DFT results

Zn$_2$GeS$_4$ in I-4, temperature: 300 by r²SCAN => LTC in the direction of easiest heat flow at 300 K from the phonon Boltzmann equation at the r2SCAN level 11.55 W/(m K), average LTC at 300 K excluding isotope scattering, from r2SCAN Boltzmann transport calculations 11.64 W/(m K), four-phonon (4ph) share of scattering among the phonons responsible for heat transport at 300 K from the Peierls–Boltzmann equation in r2SCAN 6.6 %, r2SCAN BTE mean free path Λ$_{50}$ at 50% thermal conductivity accumulation at 300 K 144.6 nm, lattice thermal conductivity along the a axis at 300 K from the Boltzmann transport equation with r2SCAN 11.55 W/(m K), lattice thermal conductivity along the b axis at 300 K (BTE, r2SCAN) 11.55 W/(m K)